| Compound | System | Theory | Kinetic energy of the SiF3 along the normal (at 14.8 fs) [eV] | Kinetic energy of the SiF3 along the normal (at 29.8 fs) [eV] | Kinetic energy of the SiF3 along the normal (at 46.3 fs) [eV] | Kinetic energy of the SiF3 along the normal (at 65.8 fs) [eV] | Kinetic energy of the SiF3 along the normal (at 91.3 fs) [eV] | Kinetic energy of the SiF3 along the normal (at 125.8 fs) [eV] |
|---|---|---|---|---|---|---|---|---|
| Si(110), with one H on each top Si atom, then modified (added HF: 4.8 per nm²) | recoil ejection of SiF3 from the surface, kick along the outward normal to the group SiF3 as a whole, which has 1 Si-Si bond to the surface and whose Si lies 1.43 Å below the highest atom, 1.25 nm² cell at 0 K, one trajectory after a recoil of 5.905 eV | r2SCAN molecular dynamics | 5.32 | 4.34 | 3.32 | 2.32 | 1.34 | 0.52 |